{"formula": "InGaZnO4 with an amorphous structure", "case": "O atom (bonded to 1 In, 1 Ga and 1 Zn; 3.03 Å from the defect) at an O vacancy (charge 0; the missing O was bonded to 2 In, 1 Ga and 1 Zn; nearest metals In at 2.1 Å, Zn at 2.2 Å, In at 2.3 Å, Ga at 2.4 Å and Zn at 3.3 Å)", "xc": "LAK on r2SCAN geometries", "remark": "such values missed their lab check; a learned potential made the glass", "quadrupole coupling C_Q of ¹⁷O [MHz]": 4.08}
{"formula": "CoSi2", "sg": "Fm-3m, no. 225", "case": "cubic fluorite, under negative hydrostatic pressure", "xc": "DFT (r2SCAN)", "strain energy (at 12% mean linear strain) [meV/atom]": 642.9, "strain energy (at 14% mean linear strain) [meV/atom]": 815.1, "strain energy (at 16% mean linear strain) [meV/atom]": 994.3, "strain energy (at 18% mean linear strain) [meV/atom]": 1177.6}
{"formula": "wurtzite AlN", "sg": "P63mc, no. 186", "case": "Zn_{i}, q = +2, defect density 1×10²⁰ cm⁻³, without phonon-carrier scattering", "xc": "PBEsol (partly with r2SCAN force constants) + T-matrix and Boltzmann transport", "remark": "the same calculation in r2SCAN missed its lab check on dopants that give free carriers; the defect's scattering is probably a little low", "mean phonon-defect scattering rate from the force-constant change alone (2 THz) [ns⁻¹]": 0.47, "mean phonon-defect scattering rate from the force-constant change alone (3 THz) [ns⁻¹]": 4.5, "mean phonon-defect scattering rate from the force-constant change alone (4 THz) [ns⁻¹]": 44, "mean phonon-defect scattering rate from the force-constant change alone (6 THz) [ns⁻¹]": 86, "mean phonon-defect scattering rate from the force-constant change alone (8 THz) [ns⁻¹]": 150, "mean phonon-defect scattering rate from the force-constant change alone (12 THz) [ns⁻¹]": 190}
{"formula": "NH3 adsorbed on bare Ge(111), with adatoms and rest atoms (2×2)", "case": "molecular adsorption, coverage 0.60 nm⁻²", "xc": "r2SCAN+rVV10", "remark": "a bond of the surface opens", "shortest bond from adsorbate N to surface Ge [Å]": 2.10, "largest change in N-H bond length on adsorption [Å]": 0.006}
{"formula": "sp²-bonded amorphous BN", "case": "one Ne atom, guest at the saddle point in one glass model's migration bottleneck, inside a ring with 7 B and 7 N members, centred 1.63 Å from the nearest atom before gas insertion, tightest contact Ne to N 2.33 Å", "xc": "r2SCAN+rVV10", "remark": "the glass is a bond-switching model; bonds of the glass change", "Bader charge of Ne [e]": -0.06, "largest displacement of an atom of the glass [Å]": 0.72, "strain energy of the glass [eV]": 0.78}
{"formula": "non-crystalline In-Zn oxide of metal composition In:Zn = 1:2", "case": "O atom (bonded to 3 In and 1 Zn; 3.54 Å from the defect) at an O vacancy (charge 0; the missing O was bonded to 2 In and 3 Zn; nearest metals Zn at 2.0 Å, In at 2.0 Å, Zn at 2.1 Å, In at 2.2 Å and Zn at 2.5 Å)", "xc": "DFT (r2SCAN)", "remark": "not checked against measurements; a learned potential made the glass; it may ionize in a larger cell; with the core hole its sign may differ", "initial-state O 1s binding-energy shift (relative to its element's mean in the defect-free film) [eV]": -0.01, "initial-state O 1s binding-energy shift (relative to the same atom without the defect) [eV]": -0.11}
{"formula": "gas-phase reaction SiHMe3 + NH3 → SiHMe2(NH2) + CH4", "xc": "transition-state theory on ωB97M-V//PBE0-D3(BJ)", "remark": "not checked against measurements; the barrier from the reactants' complex may be much higher", "log10 of the rate per molecule in s⁻¹ under 100 Pa of the co-reactant (200 °C)": -20.2, "log10 of the rate per molecule in s⁻¹ under 100 Pa of the co-reactant (300 °C)": -16.2, "log10 of the rate per molecule in s⁻¹ under 100 Pa of the co-reactant (400 °C)": -13.4}
{"formula": "bare Ru(0001)", "case": "surface Ru atom (bonded to 9 Ru, and to Ga of the adsorbate; level with the adsorbate-free surface's top heavy atom; one of 3 alike) beside reacted GaCl3 (split into ClGa (on Ru) and 2 × Cl (on Ru)), coverage 0.99 per nm²", "xc": "PBEsol ΔSCF on r2SCAN+rVV10 geometries", "remark": "its lab check passed, but had no case like this; other products may be lower", "core-level Ru 3d5/2 binding energy (from the Fermi level, calibrated to one measured line) [eV]": 279.62, "core-level Ru 3d5/2 binding-energy shift (relative to the substrate's own line) [eV]": -0.37}
{"formula": "clean Si(001)-2×1", "case": "gain peak (mostly the Si-H stretch of SiH bonded to three Si) in the infrared difference spectrum (after less before, reacting groups only, field normal to the surface, 20 cm-1 line width) of the step AsH3(g) → AsH2* + H* (at the two atoms of one dimer (bare Si and bare Si)), 2.4 nm² cell", "xc": "r2SCAN+rVV10", "remark": "the product may have lower forms", "harmonic wavenumber [cm-1]": 2164}
{"formula": "SiMe3(NMe2) adsorbed on bare TiN(111), ending in Ti", "case": "molecular adsorption, coverage 1.08 nm⁻²", "xc": "rev-vdW-DF2", "remark": "at best metastable, as a reacted form is lower in r2SCAN+rVV10", "shortest bond from adsorbate N to surface Ti [Å]": 2.41}
{"formula": "trigonal Te", "sg": "P3121", "case": "interstitial B", "xc": "DD-RSH-CAM", "remark": "an unsure finite-size correction; a lower state may be missing; a charge may not be stable; this method missed its lab check on levels", "zero phonon line (electron capture at charge +1) [eV]": 0.25, "relaxation energy (electron capture at charge +1) [eV]": 0.09, "mean phonon energy (electron capture at charge +1) [meV]": 24, "classical barrier to nonradiative capture (electron capture at charge +1) [eV]": 0.07}
{"formula": "aqueous [SnF2(OH)]⁻", "case": "trigonal pyramidal, singlet", "xc": "B3LYP-D4/C-PCM with no outer waters", "bond length from Sn to F [Å]": 2.089, "bond length from Sn to hydroxide [Å]": 2.105}
{"formula": "Hf0.5Zr0.5O2 with the monoclinic P21/c structure, In acceptors on 18.8% of the cation sublattice, O-site vacancies (4.69%) providing charge compensation", "case": "σ = 0, single SQS configuration, Hf13Zr13In6O61", "xc": "DFT (r2SCAN)", "remark": "not checked against measurements", "calculated band gap (counting any defect levels) [eV]": 3.96}
{"formula": "atomic Cl adsorbed on Al-terminated θ-CuAl2(001) precovered with 3.4 CH3CH(CH2)CH3 per nm²", "case": "in-plane cell area 1.46 nm²", "xc": "rev-vdW-DF2", "remark": "the surface itself rearranges", "net Bader charge on the adsorbate [e]": -0.82, "work function change on adsorption [eV]": 0.16, "highest harmonic wavenumber of the adsorbate [cm-1]": 265}
{"formula": "organosilicate glass (SiCOH) with CH3/Si = 1 (Si22C22O33H66 model)", "case": "one Xe atom, guest at the saddle point, in the migration bottleneck of one glass model, centred 1.53 Å from the nearest atom before gas insertion, tightest contact Xe to H 2.87 Å", "xc": "r2SCAN+rVV10", "remark": "the glass is a bond-switching model; what the saddle joins is unconfirmed; one of the path's saddles is unconfirmed, so the barrier may be too low; a lower path may be missing; the top is approximate, as no saddle converged", "harmonic wavenumber of the guest with the glass held still (highest mode) [cm-1]": 90, "harmonic wavenumber of the guest with the glass held still (2nd highest mode) [cm-1]": 60}
{"formula": "β-Si3N4(0001) with 6.0 NH2 and 6.0 NH per nm²", "case": "reaction N-H* + BCl3 → N-BCl2* + HCl (first ligand exchange), 1.50 nm² cell", "xc": "HSE06-D3(BJ)//r2SCAN+rVV10", "remark": "r2SCAN+rVV10 missed its lab check on barriers; the saddle may be that of another motion", "activation barrier (from the adsorbed state) [eV]": 0.92, "transition-state energy (relative to the separated reactants) [eV]": -0.90, "reverse barrier (from the adsorbed products) [eV]": 0.19}
{"formula": "the reaction HN(CH3)2* → CH3NHCH2* + H* on Ni-terminated δ-Ni2Si(100) (axes b < a < c)", "xc": "RPBE//rev-vdW-DF2", "remark": "not checked against measurements", "reaction energy (each species adsorbed separately) [eV]": 0.66}
{"formula": "amorphous MoO3 with 4.1 OH per nm² (a model of molybdenum's native oxide)", "case": "inhibitor layer of acetic acid (bound by AcOH + OH* → C2H3O2* + H2O), 1.46 nm² cell", "xc": "HSE06-D3(BJ)//r2SCAN+rVV10", "remark": "r2SCAN+rVV10 missed its lab check on layers' densities and losses; one patch of a glass that a learned potential made; the full layer is unfavourable at 200 °C and 100 Pa", "reaction energy per added molecule (from 3.4 to 4.1 per nm²) [eV]": 0.52}
{"formula": "adsorbed TaF5 on the distorted bare c-TaN(100) surface", "case": "molecular adsorption, coverage 0.65 nm⁻²", "xc": "vdW-DF2", "remark": "the same calculation in r2SCAN+rVV10 missed its lab check; the clean slab has a lower form in this method; distant slab atoms move, so it may depend on the cell's size; the thin slab distorts; counts from the monomer, though the vapour can be largely dimers; the surface is metastable, as it has a lower form", "adsorption energy (negative if bound) [eV]": -2.91}
{"formula": "near-interfacial O_i defect in an a-SiO2/a-InGaZnO4 stack", "case": "in a-InGaZnO4, 6.2 Å from interface 2, bonded to 1 In, 1 O and 1 Zn for q = +2, to 2 Ga, 1 In and 1 Zn for q = -2", "xc": "DFT (r2SCAN)", "remark": "one site in one model; a metastable level in HSE06; the glass itself may hold the carrier; the defect moves or rebonds away from this site; the same calculation in HSE06 missed its lab check", "transition level above valence band of amorphous InGaZnO4 (+1/0) [eV]": 0.27, "transition level above valence band of amorphous InGaZnO4 (0/-1) [eV]": 1.28}
{"formula": "self-trapped holes (peroxide, charge state +2) in amorphous In-Zn-O (In:Zn = 1:1)", "case": "localized within a few Å of an O site at the valence band maximum, originally coordinated by two Zn (1.90, 1.92 Å) and one In (2.13 Å)", "xc": "HISS", "remark": "a learned potential made the glass; not checked against measurements, and a related check on crystals missed; a single hole may be bound too weakly; one site in one model; includes a lasting rearrangement of the glass", "transition level below conduction band (+2/+1) [eV]": 1.15, "transition level above valence band (+2/+1) [eV]": 1.68}
{"formula": "gas-phase dissociative ionization e⁻ + SiMe3(acac) → SiMe2(acac) + CH3⁺ + 2 e⁻", "case": "acac: acetylacetonato", "xc": "PBE0-D3(BJ)//ωB97X-D3(BJ)", "remark": "not checked against measurements", "thermochemical threshold energy at 0 K [eV]": 11.72}
{"formula": "a-Ga-Zn-O (Ga:Zn = 2:1) containing an H_i defect", "case": "q = -1, H–Ga = 1.57 Å, nearest O at 2.73 Å from H", "xc": "DFT (r2SCAN)", "remark": "a learned potential made the glass; this method's wavenumbers just missed their lab check", "highest harmonic wavenumber of H [cm-1]": 1846, "Bader charge of H [e]": -0.42}
{"formula": "Pca2₁ Hf0.5Zr0.5O2 with 3.12% Ta on cation sites and 1.56% N on anion sites", "case": "stress-free, one SQS (Zr16Hf15TaO63N), homogeneous switching, polar layers become spacers and spacers become polar", "xc": "HSE06 on r2SCAN+rVV10 geometries", "remark": "not checked against measurements; may be too low, as this method's own top may lie elsewhere; another path to the same state is lower", "switching barrier [meV per formula unit]": 48.3}
{"formula": "the gas-phase reaction SiH2(NMe2)2 → SiH3(NMe2) + MeN=CH2", "xc": "transition-state theory on CCSD(T)//PBE0-D3(BJ)", "remark": "not checked against measurements", "log10 of the high-pressure rate constant in s⁻¹ (200 °C)": -20.1, "log10 of the high-pressure rate constant in s⁻¹ (300 °C)": -14.3, "log10 of the high-pressure rate constant in s⁻¹ (400 °C)": -10.2}
{"formula": "ZnO (bulk)", "sg": "P63mc", "case": "etch reaction ZnO(s) + 2 H(Me2amd)(g) → Zn(Me2amd)2(g) + H2O(g) (Me2amd = N,N'-dimethylacetamidinate)", "xc": "HSE06-D3(BJ)//r2SCAN+rVV10", "remark": "only r2SCAN+rVV10 has a lab check's verdict", "overall reaction energy per atom removed [eV]": 1.30}
{"formula": "reaction MoCp(CO)2(NO)* → MoCp(CO)(NO)* + CO* on Mo(110) precovered with 11.4 O per nm²", "case": "in-plane cell area 1.75 nm²", "xc": "rev-vdW-DF2", "remark": "this method missed its lab check on clean surfaces' barriers; the layer has a lower arrangement that the search missed; the barrier may be too high, as the path starts above the reactants' lowest state; the layer rearranges into a higher form than its reference, and a lower one may exist; the clean surface's cell may differ in width", "energy of the transition state less that on the clean surface, both relative to the gas [eV]": 3.66}
{"formula": "rutile GeO2", "sg": "P42/mnm, no. 136", "case": "As_{Ge}, charge -1, atom: As with 6 O at 2.02 to 2.03 Å, part of the defect", "xc": "PBEsol ΔSCF on r2SCAN geometries", "remark": "such values missed their lab check", "core-level As 3d binding-energy shift (relative to As on Ge's site at charge +1) [eV]": -2.70}
{"formula": "Langmuir–Hinshelwood step RhCl(PF3)2* + BH2* → Rh(PF3)2* + BH2Cl* on Rh(211)", "xc": "optB88-vdW//rev-vdW-DF2", "remark": "this method puts whole depositions too far uphill; a bond is so stretched that an adsorbate may be little more than its pieces", "reaction energy (each species adsorbed separately) [eV]": 0.07}
{"formula": "2H-Se2W", "case": "Zr_{W}", "xc": "G0W0@r2SCAN + r2SCAN+rVV10 relaxation energies", "remark": "less sure for a partly filled d or f shell; not converged with the cell's size; not checked against measurements", "transition level above valence band (-1/-2) [eV]": 0.77}
{"formula": "gas-phase dissociative ionization e⁻ + ZrCl2(NMe2)2 → ZrCl2(NMe2)⁺ + NMe2 + 2 e⁻", "xc": "r2SCAN-D4//ωB97X-D3(BJ)", "remark": "not checked against measurements", "thermochemical threshold energy at 0 K [eV]": 10.37}
{"formula": "interstitial H in amorphous In-Ga-Zn oxide (In:Ga:Zn = 1:1:2)", "case": "mean over sites", "xc": "DD-PBE0 + transition-state theory with r2SCAN prefactors", "remark": "a learned potential made the glass; not checked against measurements", "log10 of the lowest-barrier hop's rate per second (charge +1, the proton moves to another O, at 100 °C)": 4.2, "log10 of the lowest-barrier hop's rate per second (charge +1, the proton moves to another O, at 250 °C)": 6.7, "log10 of the lowest-barrier hop's rate per second (charge +1, the proton moves to another O, at 400 °C)": 8.0}